{"formula": "amorphous In-Ga-Zn oxide (In:Ga:Zn = 2:1:3)", "case": "Ga atom (bonded to 4 O; 3.44 Å from the defect) at an O vacancy (charge +2; the missing O was bonded to 2 In and 1 Zn; nearest metals Zn at 2.4 Å, Zn at 2.6 Å, In at 2.7 Å, In at 3.0 Å and In at 3.1 Å)", "xc": "r²SCAN", "remark": "not checked against measurements; a learned potential made the glass; without the cell's charged background, about 0.2 eV higher per unit of positive charge; with the core hole its sign may differ", "Ga 1s BE shift (initial state only) vs. mean Ga BE of the defect-free film [eV]": 0.34, "initial-state contribution to the Ga 1s binding energy shift, referenced to the same atom with no defect present [eV]": 0.08}
{"formula": "amorphous Ga-Zn oxide (Ga:Zn = 5:1)", "case": "Ga atom (bonded to 4 O; 3.93 Å from the defect) at two interstitial H from a split H2 (charge 0; as one H on metal and a hydroxyl; the metals nearest to either H are Ga at 1.6 Å, Ga at 2.4 Å, Ga at 2.5 Å, Zn at 2.8 Å and Ga at 3.0 Å)", "xc": "r²SCAN", "remark": "not checked against measurements; a learned potential made the glass; with the core hole its sign may differ", "Ga 1s BE shift (initial state only) vs. mean Ga BE of the defect-free film [eV]": -0.42, "initial-state contribution to the Ga 1s binding energy shift, referenced to the same atom with no defect present [eV]": -0.08}
{"formula": "amorphous 2:3:1 indium-gallium-zinc oxide", "case": "Ga atom (neighbours O at 1.79, 1.84, 1.88 and 1.89 Å; nearest metal Ga at 2.96 Å; 1.93 Å from the defect) at an O vacancy (charge +2; the missing O was bonded to 1 In and 2 Ga; nearest metals Ga at 1.9 Å, Ga at 2.3 Å, In at 2.5 Å, In at 3.0 Å and Ga at 3.2 Å)", "xc": "r²SCAN", "remark": "not checked against measurements; a learned potential made the glass; without the cell's charged background, about 0.2 eV higher per unit of positive charge; with the core hole its sign may differ", "Ga 1s BE shift (initial state only) vs. mean Ga BE of the defect-free film [eV]": 0.37, "initial-state contribution to the Ga 1s binding energy shift, referenced to the same atom with no defect present [eV]": 0.59}
{"formula": "amorphous Ga-Zn oxide (Ga:Zn = 2:1)", "case": "Ga atom (bonded to 4 O; 3.89 Å from the defect) at an O vacancy (charge +2; the missing O was bonded to 2 Ga and 1 Zn; nearest metals Ga at 2.0 Å, Ga at 2.4 Å, Zn at 2.9 Å, Ga at 3.0 Å and Zn at 3.7 Å)", "xc": "r²SCAN", "remark": "not checked against measurements; a learned potential made the glass; includes a lasting rearrangement of the glass; without the cell's charged background, about 0.2 eV higher per unit of positive charge; with the core hole its sign may differ", "Ga 1s BE shift (initial state only) vs. mean Ga BE of the defect-free film [eV]": 0.58, "initial-state contribution to the Ga 1s binding energy shift, referenced to the same atom with no defect present [eV]": 0.21}
{"formula": "amorphous Ga-Zn-O with Ga:Zn = 1:5", "case": "Ga atom (with a share of the trapped electrons; neighbours O at 1.88, 1.88 and 1.95 Å; nearest metal Ga at 2.50 Å; 1.79 Å from the defect) at an O vacancy with one H 2.3 Å away (charge -1; as H on metal; the missing O was bonded to 2 Ga and 1 Zn; the metals nearest to the vacant site are Ga at 1.6 Å, Ga at 1.8 Å, Zn at 2.5 Å, Zn at 2.9 Å and Zn at 3.3 Å)", "xc": "r²SCAN", "remark": "not checked against measurements; a learned potential made the glass; metals trap two of the electrons, and in HSE06 such forms are almost never as stable as charge +1; without the cell's charged background, about 0.2 eV higher per unit of positive charge; with the core hole its sign may differ", "Ga 1s BE shift (initial state only) vs. mean Ga BE of the defect-free film [eV]": 0.12, "initial-state contribution to the Ga 1s binding energy shift, referenced to the same atom with no defect present [eV]": -0.07}
{"formula": "amorphous In-Ga-O with In:Ga = 1:2", "case": "Ga atom (bonded to 5 O; 3.09 Å from the defect) at an O vacancy holding one H (charge -1; as H on metal; the missing O was bonded to 3 Ga; nearest metals Ga at 2.0 Å, Ga at 2.0 Å, Ga at 2.6 Å, In at 3.2 Å and Ga at 3.3 Å)", "xc": "r²SCAN", "remark": "not checked against measurements; a learned potential made the glass; metals trap two of the electrons, and in HSE06 such forms are almost never as stable as charge +1; without the cell's charged background, about 0.2 eV higher per unit of positive charge; with the core hole its sign may differ", "Ga 1s BE shift (initial state only) vs. mean Ga BE of the defect-free film [eV]": -0.42, "initial-state contribution to the Ga 1s binding energy shift, referenced to the same atom with no defect present [eV]": -0.15}
{"formula": "amorphous In-Ga oxide (In:Ga = 1:5)", "case": "Ga atom (neighbours O at 1.78, 1.85 and 1.95 Å; H at 1.53 Å; nearest metal Ga at 3.17 Å; 1.53 Å from the defect) at an O vacancy holding two H (charge 0; as two H on metals; the missing O was bonded to 1 In and 2 Ga; nearest metals Ga at 1.6 Å, Ga at 2.1 Å, In at 2.4 Å, Ga at 3.2 Å and Ga at 3.6 Å)", "xc": "r²SCAN", "remark": "not checked against measurements; a learned potential made the glass; with the core hole its sign may differ", "Ga 1s BE shift (initial state only) vs. mean Ga BE of the defect-free film [eV]": -0.65, "initial-state contribution to the Ga 1s binding energy shift, referenced to the same atom with no defect present [eV]": -0.20}
{"formula": "amorphous In-Ga-Zn oxide (In:Ga:Zn = 1:4:1)", "case": "Ga atom (neighbours O at 1.81, 1.83 and 1.91 Å; H at 1.58 Å; nearest metal Ga at 3.02 Å; 1.58 Å from the defect) at an O vacancy holding one H (charge -1; as H on metal; the missing O was bonded to 1 In, 2 Ga and 1 Zn; nearest metals Ga at 1.7 Å, Zn at 2.1 Å, In at 2.3 Å, Ga at 2.6 Å and Ga at 3.4 Å)", "xc": "r²SCAN", "remark": "not checked against measurements; a learned potential made the glass; metals trap two of the electrons, and in HSE06 such forms are almost never as stable as charge +1; includes a lasting rearrangement of the glass; without the cell's charged background, about 0.2 eV higher per unit of positive charge; with the core hole its sign may differ", "Ga 1s BE shift (initial state only) vs. mean Ga BE of the defect-free film [eV]": 0.26, "initial-state contribution to the Ga 1s binding energy shift, referenced to the same atom with no defect present [eV]": 0.27}
{"formula": "amorphous Ga2O3", "case": "Ga atom (bonded to 4 O; 3.29 Å from the defect) at an O vacancy with one H 2.6 Å away (charge -1; as H on metal; the missing O was bonded to 4 Ga; the metals nearest to the vacant site are Ga at 1.5 Å, Ga at 1.8 Å, Ga at 2.3 Å, Ga at 2.3 Å and Ga at 3.3 Å)", "xc": "r²SCAN", "remark": "not checked against measurements; a learned potential made the glass; metals trap two of the electrons; without the cell's charged background, about 0.2 eV higher per unit of positive charge; with the core hole its sign may differ", "Ga 1s BE shift (initial state only) vs. mean Ga BE of the defect-free film [eV]": -0.11, "initial-state contribution to the Ga 1s binding energy shift, referenced to the same atom with no defect present [eV]": -0.18}
{"formula": "amorphous 1:1:4 indium-gallium-zinc oxide", "case": "Ga atom (bonded to 4 O; 2.78 Å from the defect) at an O vacancy holding two H (charge +2; as one H on metal and a hydroxyl; the missing O was bonded to 2 In and 2 Zn; nearest metals In at 1.9 Å, Zn at 2.1 Å, Zn at 2.2 Å, Ga at 3.1 Å and In at 3.2 Å)", "xc": "r²SCAN", "remark": "not checked against measurements; a learned potential made the glass; without the cell's charged background, about 0.2 eV higher per unit of positive charge; with the core hole its sign may differ", "Ga 1s BE shift (initial state only) vs. mean Ga BE of the defect-free film [eV]": 0.31, "initial-state contribution to the Ga 1s binding energy shift, referenced to the same atom with no defect present [eV]": 0.14}
{"formula": "amorphous In-Ga-O with In:Ga = 1:1", "case": "Ga atom (bonded to 4 O; 2.85 Å from the defect) at an O vacancy with one H 2.5 Å away (charge -1; as H on metal; the missing O was bonded to 3 In; the metals nearest to the vacant site are In at 1.6 Å, In at 1.9 Å, In at 2.2 Å, Ga at 3.2 Å and In at 3.5 Å)", "xc": "r²SCAN", "remark": "not checked against measurements; a learned potential made the glass; metals trap two of the electrons, and in HSE06 such forms are almost never as stable as charge +1; without the cell's charged background, about 0.2 eV higher per unit of positive charge; with the core hole its sign may differ", "Ga 1s BE shift (initial state only) vs. mean Ga BE of the defect-free film [eV]": 0.10, "initial-state contribution to the Ga 1s binding energy shift, referenced to the same atom with no defect present [eV]": 0.04}
{"formula": "amorphous 1:3:6 indium-gallium-zinc oxide", "case": "Ga atom (bonded to 4 O; 3.67 Å from the defect) at an O vacancy (charge 0; the missing O was bonded to 2 Ga and 2 Zn; nearest metals Ga at 1.5 Å, Zn at 1.6 Å, Zn at 2.3 Å, Ga at 2.7 Å and Ga at 3.5 Å)", "xc": "r²SCAN", "remark": "not checked against measurements; a learned potential made the glass; with the core hole its sign may differ", "Ga 1s BE shift (initial state only) vs. mean Ga BE of the defect-free film [eV]": -0.09, "initial-state contribution to the Ga 1s binding energy shift, referenced to the same atom with no defect present [eV]": -0.12}
{"formula": "amorphous Ga-Zn-O with Ga:Zn = 1:2", "case": "Ga atom (bonded to 4 O; 3.04 Å from the defect) at an O vacancy holding one H (charge -1; as H on metal; the missing O was bonded to 1 Ga and 2 Zn; nearest metals Zn at 1.5 Å, Ga at 1.6 Å, Zn at 1.9 Å, Ga at 3.2 Å and Zn at 3.2 Å)", "xc": "r²SCAN", "remark": "not checked against measurements; a learned potential made the glass; metals trap two of the electrons, and in HSE06 such forms are almost never as stable as charge +1; without the cell's charged background, about 0.2 eV higher per unit of positive charge; with the core hole its sign may differ", "Ga 1s BE shift (initial state only) vs. mean Ga BE of the defect-free film [eV]": -0.28, "initial-state contribution to the Ga 1s binding energy shift, referenced to the same atom with no defect present [eV]": -0.09}
{"formula": "amorphous In-Ga-Zn oxide (In:Ga:Zn = 10:1:1)", "case": "Ga atom (bonded to 4 O; 3.36 Å from the defect) at interstitial H (charge +1; as a hydroxyl; nearest metals Zn at 2.5 Å, In at 2.7 Å, In at 2.8 Å, In at 2.8 Å and In at 3.4 Å)", "xc": "r²SCAN", "remark": "not checked against measurements; a learned potential made the glass; without the cell's charged background, about 0.2 eV higher per unit of positive charge; with the core hole its sign may differ", "Ga 1s BE shift (initial state only) vs. mean Ga BE of the defect-free film [eV]": -0.14, "initial-state contribution to the Ga 1s binding energy shift, referenced to the same atom with no defect present [eV]": 0.14}
{"formula": "amorphous In-Ga oxide (In:Ga = 2:1)", "case": "Ga atom (bonded to 4 O; 3.63 Å from the defect) at an O vacancy (charge 0; the missing O was bonded to 2 In and 2 Ga; nearest metals In at 1.7 Å, Ga at 1.7 Å, In at 2.1 Å, Ga at 2.9 Å and Ga at 3.6 Å)", "xc": "r²SCAN", "remark": "not checked against measurements; a learned potential made the glass; includes a lasting rearrangement of the glass; with the core hole its sign may differ", "Ga 1s BE shift (initial state only) vs. mean Ga BE of the defect-free film [eV]": -0.04, "initial-state contribution to the Ga 1s binding energy shift, referenced to the same atom with no defect present [eV]": -0.14}
{"formula": "amorphous 1:2:1 indium-gallium-zinc oxide", "case": "Ga atom (bonded to 5 O; 3.33 Å from the defect) at an O vacancy holding two H (charge +2; as one H on metal and a hydroxyl; the missing O was bonded to 2 In, 1 Ga and 1 Zn; nearest metals Zn at 2.0 Å, In at 2.2 Å, In at 2.3 Å, Ga at 2.5 Å and In at 3.4 Å)", "xc": "r²SCAN", "remark": "not checked against measurements; a learned potential made the glass; without the cell's charged background, about 0.2 eV higher per unit of positive charge; with the core hole its sign may differ", "Ga 1s BE shift (initial state only) vs. mean Ga BE of the defect-free film [eV]": 0.04, "initial-state contribution to the Ga 1s binding energy shift, referenced to the same atom with no defect present [eV]": 0.17}
{"formula": "amorphous In-Ga-O with In:Ga = 3:1", "case": "Ga atom (neighbours O at 1.83, 1.84, 1.91 and 1.97 Å; nearest metal Ga at 3.17 Å; 2.04 Å from the defect) at an O vacancy (charge +2; the missing O was bonded to 3 In and 1 Ga; nearest metals Ga at 2.0 Å, In at 2.3 Å, In at 2.7 Å, In at 2.8 Å and In at 3.1 Å)", "xc": "r²SCAN", "remark": "not checked against measurements; a learned potential made the glass; without the cell's charged background, about 0.2 eV higher per unit of positive charge; with the core hole its sign may differ", "Ga 1s BE shift (initial state only) vs. mean Ga BE of the defect-free film [eV]": 0.57, "initial-state contribution to the Ga 1s binding energy shift, referenced to the same atom with no defect present [eV]": 0.54}
{"formula": "amorphous 2:1:2 indium-gallium-zinc oxide", "case": "Ga atom (bonded to 4 O; 3.58 Å from the defect) at an O vacancy holding one H (charge +1; as H on metal; the missing O was bonded to 2 In and 1 Zn; nearest metals In at 2.0 Å, Zn at 2.1 Å, In at 2.1 Å, Zn at 2.9 Å and Ga at 3.6 Å)", "xc": "r²SCAN", "remark": "not checked against measurements; a learned potential made the glass; without the cell's charged background, about 0.2 eV higher per unit of positive charge; with the core hole its sign may differ", "Ga 1s BE shift (initial state only) vs. mean Ga BE of the defect-free film [eV]": 0.29, "initial-state contribution to the Ga 1s binding energy shift, referenced to the same atom with no defect present [eV]": 0.10}
{"formula": "amorphous 3:2:1 indium-gallium-zinc oxide", "case": "Ga atom (bonded to 4 O; to 5 O without the defect; 2.57 Å from the defect) at an O vacancy (charge 0; the missing O was bonded to 1 In and 2 Ga; nearest metals In at 1.7 Å, Ga at 1.8 Å, Ga at 2.6 Å, Ga at 3.1 Å and In at 3.8 Å)", "xc": "r²SCAN", "remark": "not checked against measurements; a learned potential made the glass; with the core hole its sign may differ", "Ga 1s BE shift (initial state only) vs. mean Ga BE of the defect-free film [eV]": 0.31, "initial-state contribution to the Ga 1s binding energy shift, referenced to the same atom with no defect present [eV]": 0.32}
{"formula": "amorphous 1:3:2 indium-gallium-zinc oxide", "case": "Ga atom (bonded to 4 O; 3.29 Å from the defect) at interstitial H (charge +1; as a hydroxyl; nearest metals Ga at 2.4 Å, In at 2.6 Å, Ga at 2.7 Å, Zn at 2.9 Å and Ga at 3.2 Å)", "xc": "r²SCAN", "remark": "not checked against measurements; a learned potential made the glass; without the cell's charged background, about 0.2 eV higher per unit of positive charge; with the core hole its sign may differ", "Ga 1s BE shift (initial state only) vs. mean Ga BE of the defect-free film [eV]": 0.24, "initial-state contribution to the Ga 1s binding energy shift, referenced to the same atom with no defect present [eV]": 0.05}
{"formula": "amorphous Ga-Zn-O with Ga:Zn = 1:1", "case": "Ga atom (bonded to 4 O; 3.59 Å from the defect) at an O vacancy (charge 0; the missing O was bonded to 2 Ga and 1 Zn; nearest metals Ga at 1.7 Å, Zn at 1.9 Å, Ga at 2.9 Å, Ga at 3.0 Å and Ga at 3.6 Å)", "xc": "r²SCAN", "remark": "not checked against measurements; a learned potential made the glass; includes a lasting rearrangement of the glass; with the core hole its sign may differ", "Ga 1s BE shift (initial state only) vs. mean Ga BE of the defect-free film [eV]": -0.15, "initial-state contribution to the Ga 1s binding energy shift, referenced to the same atom with no defect present [eV]": 0.03}
{"formula": "amorphous 5:1:6 indium-gallium-zinc oxide", "case": "Ga atom (neighbours O at 1.84, 1.88, 1.88, 2.00 and 2.08 Å; nearest metal Zn at 2.98 Å), defect-free, quenched sample 5", "xc": "r²SCAN", "remark": "not checked against measurements; a learned potential made the glass", "Ga 1s BE shift (initial state only) vs. mean Ga BE of the defect-free film [eV]": -0.33}
{"formula": "amorphous 3:1:1 indium-gallium-zinc oxide", "case": "Ga atom (bonded to 4 O and 1 H; to 6 O without the defect; 2.14 Å from the defect) at an O vacancy holding two H (charge 0; as two H on metals; the missing O was bonded to 1 In and 2 Ga; nearest metals Ga at 2.0 Å, Ga at 2.2 Å, In at 2.7 Å, In at 3.4 Å and In at 3.6 Å)", "xc": "r²SCAN", "remark": "not checked against measurements; a learned potential made the glass; with the core hole its sign may differ", "Ga 1s BE shift (initial state only) vs. mean Ga BE of the defect-free film [eV]": 0.34, "initial-state contribution to the Ga 1s binding energy shift, referenced to the same atom with no defect present [eV]": 0.65}